Calculated properties

aqueous cleavage of the Si-Si bond of SiF3-SiH2CH3 (a cluster model of carbon-doped silicon) by water, associative reaction in pure water with 3 more waters included explicitly by r²SCAN-D4/SMD//B3LYP-D4 (remark: this method missed its lab check; the change with temperature is unreliable; a lower path may exist) => log10 of the Eyring rate per bond in s⁻¹ (80 °C, in pure water) -4.9, log10 of the Eyring rate per bond in s⁻¹ (160 °C, in pure water) -3.2
InAl3As4 (P-43m), Pb dopant on an Al site, chemically ordered alloy by DFT-HSE06 (remark: this method missed its lab check on levels) => zero phonon line (hole capture at charge 0) 1.41 eV, relaxation energy (hole capture at charge 0) 0.21 eV, mean phonon energy (hole capture at charge 0) 29 meV, lower bound on the Huang Rhys factor (hole capture at charge 0) 7.3, classical barrier to nonradiative capture (hole capture at charge 0) 1.72 eV, emission peak if radiative (hole capture at charge 0) 1.20 eV
monoclinic hafnia, complex of a W dopant on a Hf site and a La dopant on a Hf site, lowest formation energy configuration for each q by DFT-HSE06 (remark: the supercell may bias an open shell's anisotropy; not checked against measurements) => lowest principal value of the elastic dipole (positive if it expands the crystal) (charge -1, Fermi level at the valence band top) 11.9 eV, middle principal value of the elastic dipole (positive if it expands the crystal) (charge -1, Fermi level at the valence band top) 14.2 eV, highest principal value of the elastic dipole (positive if it expands the crystal) (charge -1, Fermi level at the valence band top) 21.5 eV
α-cristobalite SiO2(101) slab with single (Q3) silanols at a coverage of 4.9 nm⁻², Sb atom (in C8H23OSb2Si2; bonded to 2 Si and Sb) of the adsorbed product of the step O-Sb(OEt)2* + Sb(SiMe3)3 → O-Sb(OEt)(Sb(SiMe3)2)* + SiMe3(OEt) (earlier: Sb(OEt)3 binds at O-H and loses OEt as EtOH), adsorbed at an areal density of 0.61/nm² by PBEsol ΔSCF on r²SCAN+rVV10 geometries (remark: its lab check passed, but had no case like this; its calibration, in a metal, may not carry over; the product may have lower forms; less sure, as electrons probably drifted into a level that the hole pulls down) => core-level Sb 3d5/2 binding energy (from the vacuum level of the adsorbate-free surface, calibrated to one measured line) 533.50 eV
NO on Ru(0001) with 1.3 dmpd nm⁻² preadsorbed, 1.59 nm² cell, dmpd: 2,4-dimethylpentadienyl by rev-vdW-DF2 => shortest bond from adsorbate N to surface Ru 2.03 Å, N-O bond length within the adsorbate 1.24 Å
amorphous In-Ga oxide (In:Ga = 2:1), 24 Ga atoms, defect-free, quenched sample 4 by HSE06 on r²SCAN geometries (remark: such values missed their lab check; a learned potential made the glass) => mean size of the quadrupole coupling C_Q of ⁷¹Ga (over all) 18.8 MHz, mean size of the quadrupole coupling C_Q of ⁷¹Ga (over the 7 bonded to 4 O) 20.4 MHz, mean size of the quadrupole coupling C_Q of ⁷¹Ga (over the 16 bonded to 5 O) 18.5 MHz
O diffusion from a deeper to a shallower site at Al/Ru-terminated RuAl(110), θ_O = 5.3 nm⁻² (4 atoms/cell), least-bound atom, IS: lowest minimum at depth 2.15–4.3 Å, FS: lowest subsurface minimum at depth ≤ 2.15 Å, rest of the adlayer still adsorbed by rev-vdW-DF2 + harmonic transition-state theory (remark: not checked against measurements) => log10 of the rate constant in s⁻¹ (200 °C) 1.5, log10 of the rate constant in s⁻¹ (300 °C) 3.5, log10 of the rate constant in s⁻¹ (400 °C) 4.9
a-Al2O3/β-Ga2O3(-201), O atom (bonded to 3 Ga at 1.86 to 1.96 Å; 3.0 Å from the defect's centre; 3.1 Å into the β-Ga2O3 from the interface) at an O vacancy (charge 0; 3.1 Å into the β-Ga2O3 from the interface) in a stack by HSE06 ΔSCF (remark: atoms' shifts narrowly missed their lab check; one small model of the interface; the glass has partly ordered) => core-level O 1s binding-energy shift (relative to the same atom without the defect) -0.03 eV
reaction Ir(EtCp)(chd)* → Ir(chd)* + (EtCp)* on Ir(111) precovered with 5.0 O per nm², 1.61 nm² cell, chd: 1,3-cyclohexadiene by harmonic transition-state theory on r²SCAN+rVV10//rev-vdW-DF2 (remark: the same calculation in rev-vdW-DF2 missed its lab check on clean surfaces' barriers; any barrier to entering the layer is left out; DFT didn't follow the whole path; may be too fast, as any rise to the separated fragments isn't counted) => log10 of the reaction probability per collision from the gas (300 °C, if the layer doesn't block it) 0.0
an isolated pair of neutral Lu and Hg atoms, lowest electronic state found, relative to the separate atoms by scalar-relativistic Hartree-Fock (remark: not checked against measurements) => interaction energy (2.8 Å apart) 0.247 eV
amorphous In-Ga-O with In:Ga = 1:1, Ga atom (with a share of the trapped electrons; neighbours O at 1.90, 1.90 and 2.00 Å; nearest metal Ga at 2.55 Å; 1.46 Å from the defect) at an O vacancy (charge 0; the missing O was bonded to 1 In and 2 Ga; nearest metals Ga at 1.5 Å, Ga at 1.7 Å, In at 2.3 Å, In at 3.5 Å and In at 3.6 Å) by LAK on r²SCAN geometries (remark: such values missed their lab check; a learned potential made the glass; the sign means little, as η is near 1) => quadrupole coupling C_Q of ⁷¹Ga 26.1 MHz, field-gradient asymmetry η 0.98
acidic hydrolytic cleavage of the Ge-Ge linkage in the Ge cluster model Ge(OH)3-GeH3 with aqueous H3O⁺, 3 additional explicit H₂O, etchant at 1 mol L⁻¹, alternative pathway (direct, no adduct) rather than the lowest found by r²SCAN-D4/SMD//B3LYP-D4 (remark: this method missed its lab check; probably too high, as the hydronium must stay beside the bond; ωB97M-V's barriers for Ge and SiGe are far above those from measured etch rates) => Gibbs energy barrier at 25 °C (largest rise from the reactants or any minimum reached first) 194.5 kJ/mol
beta-silicon nitride, Ag dopant on a Si site, charge 0, spin 3/2, about Cs symmetry, nucleus: N with 2 Si at 1.71 Å and 1 Ag at 2.05 Å, 3.07 Å from the atom with the most spin by r²SCAN on HSE06 geometries => quadrupole coupling eQVzz/h of ¹⁴N 2.28 MHz, net spin on the atom (in its Voronoi cell) 0.457 electrons
cubic boron arsenide, Sn interstitial defect, at the global minimum of its migration energy profile by DFT-PBEsol (remark: not checked against measurements) => relaxation volume (charge 0) 37.8 Å³
F-43m GaAs containing 6.9×10²⁰ cm⁻³ of Pb_Ga defects (3.12% of Ga sites), without spin-orbit coupling, periodic arrangement of neutral dopant atoms, undoped bulk r2SCAN cell dimensions by TASK on r²SCAN geometries (remark: not checked against measurements; the conduction band edge is ill-defined) => shift on doping of the lowest level into which the conduction band edge splits (minority spin) -0.396 eV, spectral weight of the lowest level into which the conduction band edge splits (minority spin) 24 %, shift on doping of the second-lowest level into which the conduction band edge splits (minority spin) 0.021 eV, spectral weight of the second-lowest level into which the conduction band edge splits (minority spin) 74 %
ZnInGaO4 (R3m), interstitial Al, ordered model, charge +3, no free-carrier scattering, 1e20 defects/cm³ by PBEsol (partly with r²SCAN force constants) + T-matrix and Boltzmann transport (remark: the same calculation in r2SCAN missed its lab check on dopants that give free carriers; the defect's scattering is probably a little low; the real, disordered material conducts heat much less well) => mean phonon-defect scattering rate (0.5 THz) 0.14 ns⁻¹, mean phonon-defect scattering rate (1 THz) 2.9 ns⁻¹, mean phonon-defect scattering rate (1.5 THz) 75 ns⁻¹, mean phonon-defect scattering rate (2 THz) 120 ns⁻¹, mean phonon-defect scattering rate (3 THz) 130 ns⁻¹, mean phonon-defect scattering rate (4 THz) 130 ns⁻¹
the reaction Mo(CH2CHCH2)Cp(CO)2* + O* → Mo(CH2CHCH2)Cp(CO)* + CO2* on Mo(321) precovered with 10.8 O per nm², 1.67 nm² cell by optB88-vdW//rev-vdW-DF2 (remark: the same calculation in rev-vdW-DF2 missed its lab check on clean surfaces' barriers; an adsorbed state may be short-lived; it may split as it lands; the barrier may be far too high, as the path may not begin at the reactant's lowest pose; the layer rearranges into a higher form than its reference, and a lower one may exist; only an estimate, as no saddle converged) => activation barrier from the separately adsorbed reactants 2.44 eV
polar orthorhombic (Pca21) Hf0.25Zr0.75O2 with Ba on 3.12% of the cation sites and compensating vacancies on 1.56% of the O sites, stress-free, one quasi-random Zr24Hf7BaO63 cell by DFT-r2SCAN (remark: not checked against measurements) => lattice constant a 5.299 Å, lattice constant b 5.064 Å, lattice constant c 5.117 Å
hydroxylated w-ZnO(0001) with a bridging OH coverage of 5.6 nm⁻², Hf atom (bonded to 4 Cl, and to O of the surface) of intact adsorbed HfCl4, adsorbed at an areal density of 0.92/nm² by r²SCAN on r²SCAN+rVV10 geometries (remark: the slab has an unscreened polarization field; a bond of the surface opens; less sure, as electrons probably drifted into a level that the hole pulls down) => Bader charge of Hf (with the core hole, counting its charge) 2.42 e, adsorbate's gain of Bader electrons with the core hole (which overstates the charge transfer) 0.39
bare (10-10) surface of AlN, etch step *AlCl + HCl(g) → *AlCl-Cl + H (on 1 N), where Cl is shared with Al (HCl splitting its H-Cl bond; once the site has reacted with 1 HCl), periodic slab with a lateral area of 0.93 nm² by r²SCAN+rVV10 (remark: not checked against measurements; a barrierless path may exist; a higher saddle may lie on the way; other bonds change too; the molecule first splits at other atoms; the product isn't quite the equation's; the saddle covers only a later part of the step; the saddle covers only part of the step) => reverse barrier 0.05 eV
bare TiN(100) surface, reaction SiH2Cl2 → SiH2Cl* + Cl* (dissociative adsorption), 1.16 nm² slab cell by r²SCAN+rVV10 (remark: not checked against measurements) => adsorption energy before reaction (negative if bound) -1.80 eV
In-Ga-Zn oxide (amorphous, 1:4:1 metal atomic ratio), O atom (bonded to 3 Ga and 1 Zn at 1.85 to 2.24 Å), pristine, quenched model 6 by DFT-r2SCAN (remark: such values missed their lab check; a learned potential made the glass) => quadrupole coupling C_Q of ¹⁷O -4.42 MHz, field-gradient asymmetry η 0.31
•Ge≡Si3 dangling-bond center close to the SiO2/relaxed Si0.75Ge0.25(001) interface, 0.5 Å into the Si0.75Ge0.25 from interface 2, total charge 0, reaction: Ge• + H2O → Ge-OH + H by r²SCAN + transition-state theory with a kT/h prefactor (remark: one path at one site in one model; the released atom ends up bonded, not free; an end point may not be fully relaxed; not checked against measurements) => log10 of the zero-point-corrected forward rate per second (at 125 °C) -6.9, log10 of the zero-point-corrected forward rate per second (at 400 °C) 1.4
gas-phase protolysis MoCp2Cl2 + N2H4 → Mo(NH2NH)CpCl2 + CpH by ωB97X-D3(BJ) => activation entropy at 298 K and 1 bar (from separated reactants, singlet path) -197.8 J/(mol K), zero-point contribution to the activation enthalpy (from separated reactants, singlet path) -7.0 kJ/mol
alpha-gallium nitride, complex of a Mg dopant on a Ga site and a Be dopant on a Ga site, charge -1, spin 1/2, about C1 symmetry, nucleus: N with 1 Be at 1.83 Å, 2 Ga at 1.96 to 1.97 Å and 1 Mg at 2.21 Å, with the most spin by PBEsol on HSE06 geometries => isotropic ¹⁴N hyperfine coupling a 11.5 MHz, axial ¹⁴N hyperfine coupling b (A∥ = a + 2b) 18.3 MHz, quadrupole coupling eQVzz/h of ¹⁴N 1.65 MHz, net spin on the atom (in its Voronoi cell) 0.398 electrons
α-aluminum oxide (R-3c), Ru dopant on an Al site, charge +1, spin 1, about C1 symmetry, nucleus: O with 3 Al at 1.87 to 2.01 Å and 1 Ru at 1.93 Å, 1.93 Å from the atom with the most spin by DFT-HSE06 => isotropic ¹⁷O hyperfine coupling a -3.21 MHz, axial ¹⁷O hyperfine coupling b (A∥ = a + 2b) -5.31 MHz, quadrupole coupling eQVzz/h of ¹⁷O -3.49 MHz, field-gradient asymmetry η 0.59, net spin on the atom (in its Voronoi cell) 0.098 electrons, net s spin on the atom (in its PAW sphere) 0.001 electrons
H-covered Si(001)-2×1, band of the wag of BH2 bonded to two Si (mixed with the antisymmetric Si-B stretch of BH2 bonded to two Si; one mode per cell) at the reacting site after the step BH3(g) + H* → BH2* + H2(g) (at a surface Si atom), 2.4 nm² cell by DFT-PBEsol (remark: other bonds also changed, which the equation doesn't show; the product may have lower forms) => harmonic wavenumber 746 cm-1
bilayer of WSiGeN4 (N-Ge-N-W-N-Si-N from the bottom) on WSiGeN4 (N-Si-N-W-N-Ge-N from the bottom) with its upper layer shifted 1/6 of the cell's long diagonal from AbBcBbA AbBcBbA stacking, sites lettered from the bottom, anions in capitals, AbBcBbA BcCaCcB is at 1/3 by r²SCAN+rVV10 (remark: not checked against measurements) => energy relative to AbBcBbA BcCaCcB stacking 45.15 meV per unit cell, interlayer spacing between the facing atomic planes 3.129 Å, electrostatic potential step (vacuum above minus below) 18.1 mV
reaction H2* → 2 H* on Ta-precovered (15.8 nm⁻²), Al-terminated Al3Ta(110), simulation cell of 1.4 nm² in the surface plane by harmonic transition-state theory on optB88-vdW//rev-vdW-DF2 (remark: the same calculation in rev-vdW-DF2 missed its lab check on clean surfaces' barriers) => log10 of the backward rate constant in s⁻¹ (300 °C, per site at unit coverages) -2.8, log10 of the reaction probability per collision from the gas (300 °C) 0.0
AlN (wurtzite), Be content 12.5% and Zr content 12.5% of cation sites, 0 GPa, one Al36Be6Zr6N48 quasirandom supercell, spatially uniform +P to −P switching through P6_3/mmc by r²SCAN+rVV10 (remark: not checked against measurements) => switching barrier 173.9 meV per formula unit, energy of the reversed state relative to the start, with the dopants left in place -3.5 meV per formula unit, spontaneous polarization (half the charge switched along c) 120.3 μC/cm²
COOH(ads) on Rh(111) with an initial EtCp coverage of 1.9 per nm², simulation cell of 1.57 nm² in the surface plane by rev-vdW-DF2 (remark: this method missed its lab check on clean surfaces) => formation energy (against H2O(g), CH4(g) and H2(g)) 1.11 eV
the reaction Zr(CH3C(CH2)CH3)I3* → ZrI3* + CH3C(CH2)CH3* on Al-terminated D023-ZrAl3(110) by optB88-vdW//rev-vdW-DF2 (remark: the same calculation in rev-vdW-DF2 missed its lab check; only an estimate, as no saddle converged) => activation barrier from the adsorbed reactant 0.92 eV